DFT results

monoclinic KRa₂ReO₆ (P2₁/c, #14) by r2SCAN meta-GGA -> nearest-neighbour Re–O distance 1.88 Å, nearest-neighbour K–O distance 2.56 Å, nearest-neighbour Ra–O distance 2.77 Å
FeIr5 (P-62m) by r2SCAN meta-GGA -> incompressibility 326 GPa
rhombohedral Hf₃N (R3̄c, #167) by r2SCAN meta-GGA -> ρλ product along the least favorable axis 22.0 ×10⁻¹⁶ Ω m²
Pt5InBi (P4/mmm) by r2SCAN meta-GGA -> real permittivity ε′ at 633 nm -9.4, ε_2 at 633 nm 31
Y5Sc4In4 (I4/m) by r2SCAN meta-GGA (remark: elastically unstable) -> C16 14.8 GPa
tetragonal Mn₂WGe (I4/mmm, #139) by r2SCAN meta-GGA -> electronic density of states N(E_F) with SO coupling 0.46 per eV per atom
monoclinic Au₈Sn₂Si (C2/m, #12) by r2SCAN meta-GGA -> width of the energy range where the principal components of Re ε differ in sign 0.00 eV, mean interband ε″ (800–2500 nm) 60
trigonal BaMg₅Bi₄ (P3̄m1, #164) by r2SCAN+rVV10 -> pressure derivative of the band gap 14.0 meV/GPa, calculated band gap volume deformation potential -0.55 eV, calculated direct-gap volume deformation potential a_V -3.57 eV, bulk modulus of elasticity 39.3 GPa